Computed values

[HSE06@PBE] InAlSb2 (space group P-4m2), under +3% shear between [001] and [110]: theoretical electronic band gap = 1.19 eV